Computed values

When CsTaTe3 (P63/mmc) is calculated with r²SCAN, the density of states within about 0.2 eV of the Fermi level is 0.384 states/eV per atom.
We ran GGA-PBE on the (110) face of zinc-blende GaBi (11.4 Å thick) (remark: doubtful) and found that its density of states within about 0.2 eV of the Fermi level is 0.060 states/eV per atom.
We ran GGA-PBE on the (010) face of ordered W0.75Mo0.25 (Immm) (6.7 Å thick) and found that its density of states within about 0.2 eV of the Fermi level is 0.784 states/eV per atom.
When a (0001) film of Ti (about 9 Å thick) is calculated with GGA-PBE, the density of states within about 0.2 eV of the Fermi level is 1.671 states/eV per atom.
When the (010) face of InAl5 (C2/m) (9.1 Å thick) is calculated with GGA-PBE (remark: doubtful), the density of states within about 0.2 eV of the Fermi level is 0.583 states/eV per atom.
We ran WC on the (100) face of Pt2Pd3 (C2/m) (12.1 Å thick) and found that its density of states within about 0.2 eV of the Fermi level is 2.035 states/eV per atom.
When the (10-10) face of hexagonal close-packed Ru (4.7 Å thick) is calculated with LDA (VWN), the density of states within about 0.2 eV of the Fermi level is 1.442 states/eV per atom.
We ran LDA on a two-dimensional crystal of MnTiSe3 (R3m) (2-layer) (remark: not the ground state) and found that its density of states within about 0.2 eV of the Fermi level is 0.628 states/eV per atom, its spin polarisation near the Fermi level is 48.52 % and its largest spin moment on one atom is 4.265 μB.